Compound & Space group & Functional & Density of states at the Fermi level with spin-orbit coupling [per eV per atom] \\
\hline
La$_2$AgAu$_6$ & P$\bar{3}$m1, trigonal & DFT-r2SCAN & 0.45 \\